{"formula": "single adatom of W on Ta(110) with one quarter of its top-layer sites taken by Pb", "xc": "DFT-PBEsol", "remark": "not checked against measurements; the adatom is metastable, as it's lower once it enters or rearranges the surface; the added element's arrangement is assumed", "minimum activation energy for surface diffusion by hopping [eV]": 1.613}